Computed values

| Crystal | Symmetry | Functional | Result |
|---|---|---|---|
| W2O5Cl2 | Cmm2 | r2SCAN+D4 | net spin moment 0.00 μB per atom |
| LiTaNbS4 | P2/m | DFT-LDA | atomic volume 16.9 Å³ per atom |